Compound, Space group, Case, Functional, Result, expt.
SrAgP, #194, -, DFT (r2SCAN), theoretical density 5.37 g/cm³; formation energy ΔE_cp relative to the most competing phases -56 meV per atom; cohesive energy 3.57 eV/atom, -
Mn3O4, Pbcm, -, DFT (r2SCAN), formation enthalpy -2.04 eV/atom, Mn3O4 (spinel): formation enthalpy -1388 kJ/mol
KGeON, #29, -, DFT (r2SCAN), formation enthalpy -1.17 eV/atom, -
silicon monotelluride (SiTe), #160, -, r2SCAN+rVV10, net magnetization 0.00 μB per atom, -
Ti₆Ga₂P, #189, -, "r2SCAN+DMFT at 600 K with a fixed double counting, paramagnetic", computed paramagnetic-phase band gap from dynamical mean-field theory 0.0 eV; m*/m_band (DMFT) 1.20; γ per formula unit (DMFT) 17.2 mJ/(mol K²); maximum DMFT instantaneous local moment √⟨m_z²⟩ 1.62 μ_B; maximum persistent local magnetic moment along one axis in the paramagnetic state (DMFT) 0.10 μ_B, -
Bi3V16O32, P1, -, r2SCAN+U, bulk elastic modulus 151 GPa, -
chalcopyrite silver gallium telluride, -, -, r2SCAN+rVV10, modulus of rigidity (G) 17 GPa; elastic modulus (E) 47 GPa, -
Ga₂MoO₆, #136, -, r2SCAN+rVV10, net magnetization 0.00 μB per atom, -
MgRh₆Ge₃P, #187, -, DFT (r2SCAN), theoretical density 9.14 g/cm³; formation energy ΔE_cp relative to the most competing phases 29 meV per atom; cohesive energy 5.11 eV/atom; density of states at the Fermi energy 0.38 per eV per atom, -
ZnAlBS₄, #82, -, hybrid DFT (HSE06), computed electronic band gap 4.08 eV, -
MgBe₂Te₃, #9, -, DFT (r2SCAN), modulus of rigidity (G) 27 GPa; elastic modulus (E) 69 GPa, -
ZrRuZn₄, #216, (100) face, DFT (r2SCAN), surface energy σ 1.93 J m⁻², -
Mg₄Rh₃Au, #139, (100) face, DFT (r2SCAN), electron work function 4.23 eV, -
NaIrF₆, #148, -, DFT (r2SCAN), computed electronic band gap 0.47 eV, -
Sc₅O₇, #12, -, DFT (r2SCAN), bulk elastic modulus 193 GPa, -
K₄ZnAs₂, #166, -, r2SCAN+rVV10, net magnetization 0.00 μB per atom, -
Ti₂Co₃Pt₃, #47, -, "r2SCAN+DMFT at 600 K with a fixed double counting, paramagnetic", computed paramagnetic-phase band gap from dynamical mean-field theory 0.0 eV; equal-time local moment from DMFT 1.561 μ_B; long-time local moment from DMFT 0.42 μ_B, -
Y₆In₃O, #36, -, DFT (r2SCAN), computed electronic band gap 0.00 eV, -
CdAlSbTe, #160, -, DFT (r2SCAN), cell volume per atom 32.0 Å³/atom, -
nonacobalt octasulfide (Co₉S₈), #225, -, DFT (r2SCAN), modulus of rigidity (G) 72 GPa; elastic modulus (E) 180 GPa, -
LaRhTe, #216, -, r2SCANh, net magnetization 0.00 μB per atom, -
ilmenite nickel(II) titanate, #148, -, r2SCAN+DMFT at 600 K, "proportion of states on the magnetic ions at the poorer edge of the DMFT band gap, defined as 0 if the gap is absent or set by a broad band 6 %", -
Mn8Ge, Fmmm, (010) surface, DFT (r2SCAN), surface energy σ 1.50 J m⁻², -
VCo2Pd, R-3m, -, "PBEsol+DMFT at 600 K with a fixed double counting, paramagnetic", computed paramagnetic-phase band gap from dynamical mean-field theory 0.0 eV; m*/m_band (DMFT) 1.69; γ per formula unit (DMFT) 18.2 mJ/(mol K²); maximum DMFT instantaneous local moment √⟨m_z²⟩ 1.99 μ_B; maximum persistent local magnetic moment along one axis in the paramagnetic state (DMFT) 0.40 μ_B, -
Na₂SnSe₃, #14, -, r2SCAN+rVV10, theoretical density 4.07 g/cm³; formation energy ΔE_cp relative to the most competing phases 28 meV per atom; cohesive energy 3.23 eV/atom, Na2SnSe3 (monoclinic): density 3.92 g/cm³ (experimental density)
Ag2CdSnTe3S, P1, -, DFT (r2SCAN), formation enthalpy -0.30 eV/atom, -
Cs₂LiScCl₆, #166, -, hybrid DFT (HSE06), computed smallest valence-to-conduction band separation at the same k-point 5.42 eV, -
Ag₂CdSiTe₃Se, #8, -, r2SCAN+rVV10, modulus of rigidity (G) 14 GPa; elastic modulus (E) 38 GPa, -
AlSiCN, P3m1, (11-20) surface, DFT (r2SCAN), surface energy σ 2.66 J m⁻², -
Nb₂FeAl₃, #194, (112̄0) face, DFT (r2SCAN), electron work function 4.29 eV, -
Ba₂ZnF₆, #139, -, DFT (r2SCAN), bulk elastic modulus 67 GPa, -
Na₆CoBr₈, #225, -, DFT (r2SCAN), computed electronic band gap 1.87 eV, -